Computed values

1. monoclinic hafnium(IV) oxide, Si-Si pair (Si_Hf–Si_Hf), charge state -2, C1 symmetry: HSE06 at r2SCAN's lattice average distance to 4 neighbouring O atoms from the defect Si whose closest O is nearer 1.670 Å, average Si–O bond length (3 bonds) for the defect Si atom farther from its nearest O 1.778 Å
2. InGaZnO4 (P2/m), Si on Ga's site next to Si on Ga's site, Ga and Zn ordered in rows, charge +2, Ci but nearly C2h symmetry: PBEsol at r2SCAN's lattice average Si–O distance over 4 neighbors for the second of the defect's two Si atoms 1.664 Å, average distance between one of the two defect Si atoms and 4 neighboring O atoms 1.664 Å